Relaxed structures from a DFT study of interstitial N at the threading mixed (a+c) dislocation in GaN (P63mc)

They can include metastable forms and reference structures, such as a clean host or a free molecule. Learned potentials proposed many of the starting structures, and made any amorphous part.

The defect in the dipole's cell (Ga336N337, charge +3), relaxed in r2SCAN:
673
Lattice="19.2073 -19.3712 2.4399 18.9034 19.3712 -3.2153 0 0 10.3674" pbc="T T T"
N 16.954 12.006 -1.867
N 21.707 9.219 -1.774
N 20.172 11.988 -1.758
N 23.341 11.995 -1.79
N 15.479 14.857 -1.817
N 18.735 14.771 -1.661
N 21.929 14.761 -1.636
Ga 28.035 7.456 -1.471
Ga 13.68 10.174 -1.549
Ga 15.295 7.303 -1.377
Ga 26.451 10.156 -1.36
N 20.642 17.533 -1.434
N 17.464 17.569 -1.449
Ga 16.893 10.129 -1.274
Ga 15.343 12.959 -1.319
Ga 24.896 7.436 -1.191
Ga 23.296 10.161 -1.175
Ga 24.941 12.908 -1.18
Ga 26.546 4.745 -1.104
Ga 18.54 7.36 -1.139
Ga 21.745 7.395 -1.083
Ga 20.113 10.138 -1.147
Ga 18.578 12.902 -1.129
Ga 21.777 12.906 -1.088
Ga 17.166 15.698 -1.003
Ga 20.313 4.621 -0.912
Ga 23.471 4.658 -0.936
Ga 20.368 15.67 -0.939
Ga 28.375 2.157 -0.804
Ga 25.37 1.926 -0.698
Ga 19.101 18.451 -0.716
Ga 35.476 0.975 -0.634
Ga 32.51 1.316 -0.577
Ga 19.12 1.828 -0.625
Ga 22.259 1.871 -0.635
Ga 30.333 -0.367 -0.499
Ga 27.338 -0.791 -0.365
Ga 24.203 -0.89 -0.334
N 7.095 4.647 -0.28
N 32.639 4.794 -0.319
Ga 12.855 0.54 -0.13
Ga 34.253 3.824 -0.091
N 10.364 4.581 -0.108
N 8.871 7.408 -0.062
Ga 26.209 -3.625 0.015
Ga 9.885 0.841 0.032
Ga 6.744 0.91 0.041
N 31.331 -4.378 0.127
Ga 3.598 0.916 0.051
N 10.528 10.226 0.1
Ga 29.512 -3.559 0.244
N 12.122 7.335 0.226
Ga 16.8 -3.801 0.313
Ga 5.461 3.7 0.263
Ga 8.661 3.67 0.333
N 29.541 4.824 0.34
N 13.721 4.411 0.421
N 13.723 10.194 0.424
Ga 31.164 3.902 0.54
Ga 7.219 6.479 0.454
N 28 7.461 0.471
Ga 11.928 3.583 0.562
Ga 10.432 6.426 0.643
N 15.325 7.294 0.596
N 26.414 10.176 0.585
N 15.377 12.985 0.65
Ga 31.281 -6.288 0.731
N 12.211 -4.769 0.738
N 16.915 10.135 0.692
Ga 15.401 -6.596 0.835
N 26.58 4.695 0.835
N 18.558 7.338 0.825
N 24.888 7.42 0.754
N 20.114 10.139 0.81
N 23.279 10.167 0.775
N 18.576 12.923 0.831
N 24.902 12.941 0.77
N 10.649 -7.441 0.897
N 17.115 4.509 0.931
N 21.753 7.379 0.871
Ga 12.084 9.22 0.87
N 21.754 12.929 0.865
N 33.469 -1.642 0.97
N 20.346 4.586 1.048
N 23.504 4.627 1.014
Ga 13.674 6.304 1.026
Ga 29.628 6.597 0.959
N 17.143 15.732 0.958
N 20.332 15.705 1.017
Ga 13.845 -9.279 1.083
N 28.614 2.045 1.126
Ga 28.023 9.267 1.084
Ga 13.702 12.065 1.075
N 7.557 -7.395 1.243
Ga 13.86 -4.047 1.183
Ga 33.129 -3.527 1.23
Ga 15.277 9.187 1.193
N 19.051 18.494 1.237
Ga 12.282 -6.591 1.343
N 9.232 -4.672 1.277
N 35.416 1.016 1.321
N 32.315 1.32 1.316
N 19.151 1.783 1.334
N 22.308 1.838 1.321
N 25.46 1.884 1.253
Ga 26.498 6.543 1.333
N 30.294 -0.45 1.407
N 15.998 1.639 1.352
Ga 28.203 3.887 1.449
Ga 16.947 6.408 1.408
Ga 18.507 9.208 1.406
Ga 24.876 9.251 1.35
Ga 16.937 11.991 1.351
Ga 23.34 11.991 1.444
Ga 15.464 14.809 1.396
Ga 10.694 -9.247 1.516
N 6.167 -4.614 1.499
Ga 23.362 6.487 1.524
Ga 21.713 9.229 1.457
Ga 20.159 11.98 1.469
N 11.2 -1.995 1.573
N 24.233 -0.921 1.62
N 27.358 -0.838 1.581
Ga 15.592 3.516 1.588
Ga 20.181 6.458 1.55
Ga 18.713 14.746 1.561
Ga 21.908 14.744 1.594
N 8.063 -1.857 1.688
N 14.752 -1.381 1.702
N 17.894 -1.06 1.719
N 21.072 -0.965 1.656
Ga 35.159 -0.859 1.727
Ga 18.796 3.657 1.745
Ga 25.115 3.746 1.683
Ga 9.165 -6.515 1.79
N 4.906 -1.838 1.76
N 12.83 0.566 1.799
Ga 21.977 3.704 1.768
N 34.186 3.85 1.833
Ga 17.443 17.535 1.774
Ga 20.611 17.511 1.794
Ga 10.833 -3.834 1.858
N 23.03 -3.709 1.938
Ga 32.112 -0.564 1.858
N 19.869 -3.752 2.016
N 26.239 -3.662 1.975
N 3.617 0.939 2.006
N 6.771 0.935 1.996
N 9.902 0.877 1.986
Ga 23.938 0.952 2.036
Ga 27.122 1.048 1.951
Ga 30.382 1.582 2.018
N 23.093 -14.718 2.121
Ga 7.765 -3.716 2.139
Ga 17.66 0.83 2.102
Ga 20.786 0.91 2.074
Ga 33.928 2.002 2.126
N 19.936 -14.712 2.189
N 21.625 -6.486 2.185
N 24.821 -6.451 2.166
N 29.506 -3.516 2.171
Ga 14.653 0.575 2.247
N 5.487 3.721 2.221
N 21.645 -11.974 2.269
N 24.841 -11.96 2.25
N 23.277 -9.219 2.258
N 26.496 -9.183 2.318
N 28.064 -6.375 2.318
N 16.767 -3.888 2.252
Ga 4.634 -3.697 2.255
Ga 29.03 -1.626 2.3
N 8.697 3.699 2.297
N 16.84 -14.633 2.383
N 18.492 -11.96 2.434
N 20.1 -9.244 2.358
N 18.472 -6.544 2.371
Ga 19.55 -1.887 2.435
Ga 22.706 -1.84 2.375
Ga 25.867 -1.782 2.361
Ga 12.873 -1.395 2.404
Ga 9.7 -1.007 2.388
N 31.058 3.653 2.437
N 7.243 6.494 2.414
Ga 19.673 -18.455 2.524
Ga 16.391 -2.039 2.53
Ga 3.357 -0.926 2.488
Ga 6.522 -0.933 2.453
N 11.965 3.594 2.525
N 16.937 -9.263 2.621
N 10.47 6.436 2.61
Ga 21.506 -15.679 2.723
N 31.347 -6.272 2.708
Ga 21.491 -4.624 2.685
Ga 24.666 -4.579 2.659
Ga 11.563 1.697 2.712
Ga 2.074 1.85 2.734
Ga 8.388 1.821 2.727
Ga 5.227 1.853 2.712
Ga 18.386 -15.664 2.837
N 15.334 -11.942 2.757
Ga 23.242 -7.367 2.84
N 15.34 -6.569 2.775
Ga 27.927 -4.473 2.782
Ga 32.646 4.613 2.832
N 12.12 9.21 2.842
Ga 20.081 -12.911 2.942
Ga 23.237 -12.9 2.851
Ga 21.706 -10.149 2.937
Ga 24.883 -10.116 2.909
Ga 20.094 -7.411 2.949
Ga 26.448 -7.313 2.895
Ga 18.39 -4.692 2.855
Ga 7.109 4.622 2.942
N 29.576 6.473 2.901
Ga 28.09 -10.099 3.036
N 13.788 -9.248 3.023
N 13.726 -3.802 3.006
N 13.734 6.304 3.005
N 27.983 9.216 3.025
N 13.718 12.085 3.048
Ga 18.562 -10.158 3.12
Ga 29.68 -7.256 3.139
Ga 10.362 4.541 3.103
Ga 16.957 -12.866 3.18
N 12.21 -11.908 3.234
Ga 16.973 -7.452 3.236
N 33.13 -3.508 3.193
Ga 8.855 7.391 3.155
N 15.306 9.184 3.164
N 12.218 -6.533 3.285
Ga 15.326 -4.737 3.329
N 26.452 6.49 3.274
N 24.854 9.23 3.296
Ga 10.492 10.207 3.311
N 16.95 12.013 3.318
Ga 31.395 -4.42 3.371
N 28.138 3.78 3.396
N 16.973 6.385 3.374
Ga 12.081 7.312 3.435
N 18.52 9.205 3.367
N 21.709 9.218 3.41
N 20.17 11.991 3.427
N 23.341 11.993 3.394
N 15.471 14.876 3.372
Ga 15.418 -10.155 3.455
N 10.642 -9.215 3.457
N 15.532 3.52 3.529
N 20.173 6.432 3.507
N 23.335 6.452 3.474
N 18.73 14.779 3.524
N 21.928 14.762 3.548
Ga 13.839 -12.814 3.633
N 25.069 3.689 3.629
Ga 29.81 4.668 3.602
Ga 13.679 10.178 3.635
Ga 13.845 -7.459 3.678
N 9.112 -6.469 3.735
N 35.113 -0.818 3.682
N 18.756 3.623 3.704
N 21.936 3.66 3.722
Ga 13.763 4.431 3.653
Ga 28.066 7.415 3.706
N 17.455 17.588 3.735
N 10.746 -3.747 3.8
N 32.085 -0.56 3.797
Ga 15.296 7.304 3.807
Ga 26.46 10.143 3.825
N 20.638 17.537 3.75
Ga 12.271 -10.119 3.887
N 27.04 0.975 3.906
N 30.246 1.342 3.943
Ga 16.893 10.133 3.91
Ga 15.338 12.967 3.866
Ga 12.359 -4.743 3.981
N 20.731 0.859 4.026
N 23.875 0.897 3.989
Ga 18.543 7.36 4.045
Ga 24.913 7.424 3.992
Ga 20.114 10.138 4.036
Ga 23.3 10.157 4.008
Ga 24.943 12.903 4.004
Ga 10.712 -7.429 4.141
N 7.709 -3.665 4.087
N 17.607 0.787 4.052
N 33.86 2.075 4.07
Ga 17.078 4.564 4.144
Ga 26.617 4.725 4.068
Ga 21.752 7.393 4.101
Ga 18.577 12.906 4.055
Ga 21.778 12.906 4.096
N 4.588 -3.656 4.207
Ga 33.475 -1.719 4.192
N 14.614 0.543 4.18
Ga 23.499 4.654 4.245
Ga 17.163 15.711 4.18
Ga 20.368 15.673 4.245
N 22.654 -1.892 4.33
N 25.817 -1.843 4.318
N 28.95 -1.745 4.269
N 12.825 -1.331 4.339
N 9.652 -0.955 4.35
Ga 28.533 2.088 4.344
Ga 20.323 4.621 4.272
N 19.495 -1.943 4.39
N 3.306 -0.883 4.442
N 6.47 -0.887 4.409
N 19.666 -18.424 4.48
Ga 7.577 -7.395 4.486
Ga 9.254 -4.701 4.52
N 16.385 -2.121 4.48
Ga 35.357 0.97 4.542
Ga 32.183 1.29 4.47
Ga 22.275 1.871 4.546
Ga 25.42 1.919 4.471
Ga 19.099 18.456 4.47
N 21.439 -4.664 4.637
N 24.639 -4.614 4.618
Ga 30.313 -0.531 4.596
Ga 15.98 1.718 4.574
Ga 19.126 1.828 4.558
N 21.516 -15.659 4.677
Ga 6.154 -4.63 4.735
N 11.504 1.786 4.673
N 2.012 1.89 4.686
N 5.18 1.892 4.666
N 8.353 1.867 4.684
N 18.37 -15.642 4.787
N 23.245 -12.886 4.806
N 23.221 -7.383 4.795
N 18.309 -4.748 4.8
N 27.919 -4.535 4.753
Ga 11.151 -2.074 4.802
Ga 27.339 -0.8 4.814
N 32.515 4.69 4.809
N 20.067 -12.899 4.892
N 21.689 -10.147 4.888
N 24.888 -10.115 4.867
N 20.044 -7.431 4.896
N 26.452 -7.332 4.859
Ga 8.026 -1.888 4.915
Ga 14.737 -1.286 4.94
Ga 17.88 -0.996 4.941
Ga 21.047 -0.926 4.884
Ga 24.202 -0.886 4.85
N 7.091 4.647 4.904
N 28.116 -10.102 5.002
Ga 4.871 -1.858 4.989
Ga 34.179 3.803 5.033
N 16.918 -12.862 5.122
N 18.52 -10.162 5.064
N 29.72 -7.27 5.113
Ga 12.855 0.541 5.053
N 10.362 4.581 5.076
N 8.869 7.407 5.122
Ga 18.141 -17.503 5.245
N 16.896 -7.482 5.18
Ga 19.859 -3.715 5.249
Ga 23.004 -3.679 5.165
Ga 26.205 -3.629 5.194
Ga 9.883 0.842 5.216
Ga 3.581 0.918 5.234
Ga 6.737 0.912 5.225
N 15.202 -4.817 5.27
N 31.318 -4.364 5.313
N 10.528 10.225 5.283
Ga 19.978 -14.751 5.426
Ga 23.123 -14.746 5.352
N 15.353 -10.185 5.399
Ga 21.624 -6.464 5.418
Ga 24.8 -6.429 5.392
Ga 29.478 -3.552 5.411
Ga 5.455 3.7 5.447
N 12.122 7.335 5.409
Ga 21.672 -11.987 5.503
Ga 24.847 -11.97 5.477
Ga 23.28 -9.212 5.488
Ga 26.478 -9.183 5.54
Ga 28.021 -6.371 5.537
Ga 16.798 -3.803 5.498
Ga 8.658 3.671 5.517
Ga 16.891 -14.702 5.633
N 13.761 -12.891 5.567
Ga 20.124 -9.24 5.596
N 13.765 -7.491 5.62
Ga 18.495 -6.521 5.612
N 13.721 4.411 5.605
N 29.759 4.613 5.624
Ga 7.217 6.478 5.637
N 28.031 7.401 5.644
N 13.723 10.196 5.607
Ga 18.536 -11.986 5.673
Ga 11.927 3.583 5.745
N 12.206 -10.162 5.827
Ga 10.431 6.426 5.827
N 15.325 7.295 5.78
N 26.429 10.154 5.769
N 15.37 12.998 5.834
Ga 16.982 -9.284 5.865
Ga 31.277 -6.28 5.912
N 12.21 -4.773 5.922
N 24.901 7.41 5.938
N 16.914 10.139 5.875
Ga 15.399 -12.003 6.012
Ga 15.4 -6.599 6.02
Ga 31.349 3.642 6.031
N 26.608 4.683 6.007
N 18.559 7.339 6.008
N 20.115 10.139 5.993
N 23.285 10.162 5.958
N 18.576 12.923 6.014
N 21.756 12.926 6.049
N 24.908 12.932 5.953
N 10.65 -7.451 6.082
N 17.115 4.509 6.115
Ga 29.663 6.502 6.088
N 21.756 7.378 6.054
Ga 12.084 9.22 6.053
N 17.141 15.735 6.139
N 33.475 -1.595 6.175
N 20.348 4.586 6.231
N 23.513 4.626 6.196
Ga 13.674 6.304 6.209
N 20.333 15.702 6.201
Ga 13.847 -9.289 6.265
N 28.521 1.978 6.286
Ga 28.039 9.226 6.256
Ga 13.701 12.066 6.259
N 7.558 -7.402 6.43
Ga 13.859 -4.052 6.368
Ga 33.114 -3.515 6.413
N 32.028 1.72 6.382
N 25.434 1.879 6.429
Ga 15.277 9.188 6.376
N 19.059 18.493 6.423
Ga 12.289 -11.956 6.476
Ga 12.281 -6.597 6.528
N 9.232 -4.676 6.461
N 35.334 1.049 6.504
N 15.997 1.639 6.536
N 19.148 1.782 6.517
N 22.3 1.838 6.502
Ga 26.51 6.527 6.514
Ga 24.882 9.244 6.532
Ga 16.934 11.997 6.534
N 30.318 -0.58 6.55
Ga 28.203 3.825 6.603
Ga 16.948 6.409 6.591
Ga 18.507 9.209 6.589
Ga 21.715 9.228 6.64
Ga 23.343 11.987 6.627
Ga 15.455 14.826 6.581
Ga 10.701 -9.26 6.701
N 6.167 -4.616 6.684
Ga 20.182 6.458 6.733
Ga 23.366 6.485 6.705
Ga 20.16 11.979 6.652
Ga 18.712 14.745 6.745
N 11.2 -1.997 6.757
N 21.072 -0.966 6.841
N 24.233 -0.922 6.807
N 27.363 -0.85 6.771
Ga 15.591 3.517 6.77
Ga 21.909 14.741 6.777
N 8.063 -1.858 6.872
N 4.904 -1.838 6.944
N 14.752 -1.381 6.886
N 17.893 -1.061 6.903
Ga 35.163 -0.836 6.928
Ga 18.797 3.657 6.928
Ga 21.979 3.705 6.949
Ga 25.122 3.743 6.861
Ga 9.167 -6.52 6.974
Ga 10.833 -3.836 7.041
N 12.829 0.565 6.983
Ga 30.139 1.284 7.015
N 34.109 3.914 6.996
Ga 17.45 17.529 6.961
Ga 20.617 17.506 6.978
N 23.028 -3.712 7.122
Ga 32.096 -0.628 7.066
Ga 27.042 1.023 7.145
N 18.061 -17.458 7.198
N 19.867 -3.755 7.2
N 26.235 -3.671 7.156
N 3.607 0.941 7.188
N 6.767 0.935 7.179
N 9.901 0.877 7.169
Ga 23.917 0.951 7.218
N 23.083 -14.721 7.306
N 24.818 -6.455 7.35
Ga 7.766 -3.718 7.323
Ga 17.658 0.83 7.286
Ga 20.78 0.91 7.257
Ga 33.868 2.064 7.291
N 19.914 -14.72 7.376
N 24.837 -11.962 7.434
N 23.274 -9.222 7.442
N 21.622 -6.489 7.369
N 16.765 -3.891 7.437
Ga 4.634 -3.698 7.439
N 29.489 -3.533 7.356
Ga 14.652 0.575 7.431
N 5.482 3.721 7.404
N 21.638 -11.978 7.453
N 20.094 -9.249 7.543
N 26.493 -9.187 7.502
N 28.06 -6.385 7.503
Ga 25.862 -1.796 7.545
Ga 29.01 -1.67 7.521
N 8.695 3.699 7.48
N 16.804 -14.655 7.574
N 18.478 -11.971 7.618
N 18.468 -6.549 7.556
Ga 19.549 -1.889 7.619
Ga 22.705 -1.843 7.56
Ga 12.873 -1.396 7.587
Ga 9.7 -1.008 7.572
Ga 6.521 -0.934 7.636
N 7.242 6.494 7.597
Ga 19.628 -18.452 7.705
Ga 16.39 -2.041 7.714
Ga 3.356 -0.925 7.672
N 11.964 3.594 7.708
N 16.927 -9.276 7.807
Ga 24.662 -4.584 7.843
N 10.469 6.436 7.794
Ga 21.492 -15.68 7.907
N 31.346 -6.271 7.889
Ga 21.489 -4.626 7.869
Ga 11.562 1.697 7.896
Ga 8.386 1.82 7.91
Ga 2.063 1.852 7.915
Ga 5.222 1.853 7.894
Ga 18.357 -15.674 8.023
Ga 23.232 -12.902 8.035
N 15.315 -11.975 7.954
Ga 23.239 -7.37 8.024
N 15.337 -6.575 7.959
Ga 18.389 -4.695 8.039
Ga 27.918 -4.489 7.966
N 29.542 6.541 8.027
N 12.119 9.209 8.026
Ga 20.071 -12.916 8.126
Ga 21.702 -10.152 8.121
Ga 24.88 -10.118 8.093
Ga 20.09 -7.415 8.133
Ga 26.444 -7.319 8.08
N 30.999 3.654 8.129
Ga 7.107 4.622 8.125
Ga 32.685 4.733 8.145
Ga 28.089 -10.101 8.219
N 13.782 -9.26 8.205
N 13.725 -3.807 8.191
N 13.733 6.303 8.188
N 27.974 9.235 8.2
N 13.72 12.078 8.231
Ga 18.555 -10.166 8.303
Ga 29.68 -7.259 8.323
Ga 10.36 4.541 8.287
Ga 8.854 7.391 8.338
N 15.306 9.182 8.348
Ga 16.945 -12.882 8.369
N 12.21 -11.93 8.411
Ga 16.968 -7.461 8.42
N 33.108 -3.468 8.376
N 12.216 -6.54 8.468
Ga 15.325 -4.742 8.513
N 28.021 3.783 8.534
N 26.438 6.505 8.46
N 18.52 9.203 8.55
N 24.85 9.237 8.478
Ga 10.491 10.207 8.495
Ga 15.405 -10.177 8.637
N 10.646 -9.231 8.642
Ga 31.388 -4.424 8.554
N 16.971 6.385 8.557
Ga 12.08 7.311 8.619
N 15.529 3.52 8.712
N 20.169 6.432 8.69
N 23.326 6.454 8.656
Ga 13.807 -12.898 8.773
N 25.027 3.688 8.809
Ga 13.761 4.43 8.835
Ga 29.562 4.828 8.813
Ga 13.842 -7.47 8.861
N 9.114 -6.476 8.917
N 35.128 -0.801 8.875
N 30.068 1.534 8.944
N 18.749 3.622 8.886
N 21.918 3.658 8.903
N 10.746 -3.751 8.983
N 32.104 -0.403 8.964
Ga 12.271 -10.143 9.072
N 26.978 0.972 9.101
Ga 12.358 -4.749 9.164
N 17.604 0.786 9.235
N 20.722 0.856 9.21
N 23.851 0.89 9.173
N 34.064 2.14 9.226
N 31.087 2.587 9.186
Ga 10.712 -7.441 9.323
N 7.71 -3.669 9.27
Ga 17.073 4.563 9.327
N 4.59 -3.661 9.39
Ga 33.465 -1.671 9.392
N 14.613 0.543 9.364
N 22.654 -1.896 9.514
N 25.827 -1.846 9.5
N 29.011 -1.624 9.452
N 12.825 -1.333 9.523
N 9.654 -0.957 9.533
N 19.495 -1.944 9.574
N 3.311 -0.886 9.626
N 6.473 -0.889 9.593
N 19.638 -18.417 9.66
Ga 7.584 -7.41 9.667
Ga 9.255 -4.706 9.702
N 16.386 -2.121 9.664
N 21.44 -4.665 9.82
N 24.644 -4.613 9.803
Ga 15.978 1.718 9.758
N 5.191 1.892 9.848
N 21.504 -15.657 9.86
Ga 6.157 -4.637 9.918
N 27.935 -4.511 9.938
N 11.505 1.785 9.856
N 2.041 1.892 9.866
N 8.357 1.866 9.867
N 18.342 -15.633 9.971
N 23.242 -12.886 9.989
N 23.222 -7.382 9.979
N 26.456 -7.326 10.044
N 18.311 -4.748 9.984
Ga 11.152 -2.077 9.985
N 20.06 -12.897 10.074
N 21.688 -10.147 10.071
N 24.889 -10.113 10.051
N 20.045 -7.431 10.08
Ga 8.028 -1.891 10.098
Ga 14.738 -1.286 10.123
Ga 17.88 -0.996 10.124
Ga 21.047 -0.928 10.067
N 18.519 -10.161 10.247
N 28.116 -10.102 10.185
Ga 4.875 -1.863 10.172
N 16.907 -12.853 10.309
N 29.721 -7.271 10.296
Ga 23.006 -3.68 10.349
Ga 18.117 -17.492 10.424
N 16.897 -7.479 10.363
Ga 19.861 -3.715 10.432
Ga 23.118 -14.745 10.535
N 15.204 -4.814 10.453
Ga 19.966 -14.749 10.61
N 15.349 -10.173 10.579
Ga 21.624 -6.464 10.602
Ga 24.802 -6.427 10.577
N 13.726 -12.864 10.725
Ga 21.669 -11.987 10.686
Ga 24.846 -11.969 10.66
Ga 23.28 -9.212 10.672
Ga 26.48 -9.18 10.724
Ga 28.027 -6.363 10.722
Ga 16.863 -14.694 10.812
Ga 20.124 -9.24 10.779
N 13.765 -7.485 10.802
Ga 18.496 -6.52 10.795
Ga 18.532 -11.984 10.858
N 12.203 -10.145 11.013
Ga 16.982 -9.28 11.046
Ga 15.387 -11.984 11.182
Ga 12.265 -11.931 11.664
N 18.139 -17.446 12.37
